Computed values

Within DFT-r2SCAN, Ni5SiSb (P4/mmm) is found to have a Ni–Si nearest-neighbor distance of 2.27 Å, a shortest Ni–Ni bond length of 2.60 Å and a Ni–Sb nearest-neighbor distance of 2.60 Å.
Cs2NpO2Br4 (C2/m) was studied in r2SCAN+rVV10, where its Np–O nearest-neighbor distance equals 1.76 Å, its Np–Br nearest-neighbor distance equals 2.80 Å and its Cs–O nearest-neighbor distance equals 3.27 Å.
C₁₁H₁₃FN₂O₅ (P1̄) was studied in r2SCAN+rVV10, where its H–O nearest-neighbor distance equals 0.98 Å, its H–N nearest-neighbor distance equals 1.04 Å, its C–H nearest-neighbor distance equals 1.08 Å, its C–O nearest-neighbor distance equals 1.22 Å, its shortest C–C bond length equals 1.35 Å and its C–F nearest-neighbor distance equals 1.37 Å.
Within DFT-r2SCAN, Pt₃CuAl (Cmcm) is found to have a Pt–Al nearest-neighbor distance of 2.60 Å and a Pt–Cu nearest-neighbor distance of 2.60 Å.
Rb₂Ba₆Sb₅HO (I4/mcm) was studied in r2SCAN+rVV10, where its Ba–O nearest-neighbor distance equals 2.53 Å, its Ba–H nearest-neighbor distance equals 2.61 Å, its shortest Sb–Sb bond length equals 2.89 Å, its Rb–H nearest-neighbor distance equals 3.28 Å and its Ba–Sb nearest-neighbor distance equals 3.55 Å.
Ag₂In₂Bi (P4/mbm) was studied in DFT-r2SCAN, where its shortest Ag–Ag bond length equals 2.88 Å, its Ag–In nearest-neighbor distance equals 2.94 Å and its Ag–Bi nearest-neighbor distance equals 3.25 Å.
Within DFT-r2SCAN, Ba4In3Al (Pmm2) is found to have an In–Al nearest-neighbor distance of 2.99 Å, a shortest In–In bond length of 3.07 Å, a Ba–In nearest-neighbor distance of 3.62 Å and a Ba–Al nearest-neighbor distance of 3.63 Å.
Y₂MgZn₆ (P3̄m1) was studied in DFT-r2SCAN, where its shortest Zn–Zn bond length equals 2.56 Å, its Mg–Zn nearest-neighbor distance equals 2.71 Å and its Y–Zn nearest-neighbor distance equals 3.11 Å.
Rb₅UTe₅ (C2/m) was studied in r2SCAN+rVV10, where its U–Te nearest-neighbor distance equals 2.95 Å and its Rb–Te nearest-neighbor distance equals 3.44 Å.
Within r2SCAN+rVV10, C15H11N3O6 (P-1) is found to have a H–O nearest-neighbor distance of 1.02 Å, a H–N nearest-neighbor distance of 1.04 Å, a C–H nearest-neighbor distance of 1.08 Å, a C–O nearest-neighbor distance of 1.22 Å, an O–N nearest-neighbor distance of 1.22 Å and a C–N nearest-neighbor distance of 1.33 Å.
C26H30Cl2F2N4O2Pd (P-1) was studied in r2SCAN+rVV10, where its N–Pd nearest-neighbor distance equals 2.03 Å and its Pd–Cl nearest-neighbor distance equals 2.31 Å.
Cs3AsS4 (I-43m) was studied in r2SCAN+rVV10, where its As–S nearest-neighbor distance equals 2.19 Å and its Cs–S nearest-neighbor distance equals 3.38 Å.
MgAuF₅ (P1̄) was studied in DFT-r2SCAN, where its Mg–F nearest-neighbor distance equals 1.90 Å and its Au–F nearest-neighbor distance equals 1.93 Å.
Sr8TlIn2 (C2/m) was studied in DFT-r2SCAN, where its Sr–In nearest-neighbor distance equals 3.38 Å and its Sr–Tl nearest-neighbor distance equals 3.48 Å.
Within DFT-r2SCAN, Sr3Pt7Sn2 (R-3m) is found to have a Pt–Sn nearest-neighbor distance of 2.67 Å, a shortest Pt–Pt bond length of 2.76 Å, a Sr–Pt nearest-neighbor distance of 3.26 Å and a Sr–Sn nearest-neighbor distance of 3.31 Å.
Within DFT-r2SCAN, LaPd₂ZnAl (P4/nmm) is found to have a Pd–Al nearest-neighbor distance of 2.51 Å, a Pd–Zn nearest-neighbor distance of 2.58 Å and a La–Pd nearest-neighbor distance of 3.33 Å.
Within DFT-r2SCAN, Sr2CaAlO4F (Fmmm) is found to have an Al–O nearest-neighbor distance of 1.76 Å, a Ca–O nearest-neighbor distance of 2.33 Å, a Sr–O nearest-neighbor distance of 2.43 Å and a Sr–F nearest-neighbor distance of 2.44 Å.
Within DFT-r2SCAN, Ti₆NbCo₅ (Immm) is found to have a Ti–Co nearest-neighbor distance of 2.55 Å and a Ti–Nb nearest-neighbor distance of 2.64 Å.
Within DFT-r2SCAN, Y₂Re₃Si₅ (P4/mnc) is found to have a Re–Si nearest-neighbor distance of 2.46 Å and an Y–Si nearest-neighbor distance of 2.84 Å.
Nb3Ru2Au (P4/mmm) was studied in DFT-r2SCAN, where its Nb–Ru nearest-neighbor distance equals 2.65 Å and its Nb–Au nearest-neighbor distance equals 2.95 Å.
Y5Ir2Au (I4/mcm) was studied in DFT-r2SCAN, where its Y–Ir nearest-neighbor distance equals 2.84 Å and its Y–Au nearest-neighbor distance equals 3.22 Å.
Within DFT-r2SCAN, Cs₂Cu(CO₃)₂ (C2/m) is found to have a C–O nearest-neighbor distance of 1.25 Å, a Cu–O nearest-neighbor distance of 1.94 Å and a Cs–O nearest-neighbor distance of 3.02 Å.
Within DFT-r2SCAN, ScZr₂NbO (P4/mmm) is found to have a Sc–O nearest-neighbor distance of 2.13 Å, a Zr–O nearest-neighbor distance of 2.28 Å and a Zr–Nb nearest-neighbor distance of 3.12 Å.
AgF (Cmcm) was studied in DFT-r2SCAN, where its Ag–F nearest-neighbor distance equals 2.45 Å.
Within DFT-r2SCAN, La₂Ag₃AuSn₄ (P4̄m2) is found to have an Ag–Sn nearest-neighbor distance of 2.65 Å, an Au–Sn nearest-neighbor distance of 2.76 Å and a La–Sn nearest-neighbor distance of 3.48 Å.
TiNi₂In₅ (I4/mmm) was studied in DFT-r2SCAN, where its Ni–In nearest-neighbor distance equals 2.63 Å and its Ti–In nearest-neighbor distance equals 3.03 Å.
Within r2SCAN+rVV10, BaSrCdBiSb (Cmc2₁) is found to have a Cd–Sb nearest-neighbor distance of 2.90 Å, a Cd–Bi nearest-neighbor distance of 3.11 Å, a Sr–Sb nearest-neighbor distance of 3.29 Å and a Ba–Sb nearest-neighbor distance of 3.40 Å.
La₃CeO₄Cl₄ (Pmm2) was studied in r2SCAN+U, where its Ce–O nearest-neighbor distance equals 2.36 Å, its La–O nearest-neighbor distance equals 2.39 Å, its La–Cl nearest-neighbor distance equals 3.17 Å and its Ce–Cl nearest-neighbor distance equals 3.18 Å.
C₄H₆FKN₂O₆S (P1̄) was studied in r2SCAN+rVV10, where its K–O nearest-neighbor distance equals 2.70 Å.
Within DFT-r2SCAN, Sc₆Ir₅Cu (Cmmm) is found to have a Sc–Ir nearest-neighbor distance of 2.77 Å and a Sc–Cu nearest-neighbor distance of 2.78 Å.
MgHf₄Zr₅ (P4/mmm) was studied in DFT-r2SCAN, where its Hf–Zr nearest-neighbor distance equals 3.13 Å, its shortest Hf–Hf bond length equals 3.17 Å, its shortest Mg–Mg bond length equals 3.17 Å and its shortest Zr–Zr bond length equals 3.17 Å.
Within DFT-r2SCAN, Ti₂Fe₂RhPtAl₂ (P4̄m2) is found to have a Ti–Fe nearest-neighbor distance of 2.58 Å, a Ti–Rh nearest-neighbor distance of 2.58 Å, a Fe–Al nearest-neighbor distance of 2.59 Å and a Pt–Al nearest-neighbor distance of 2.60 Å.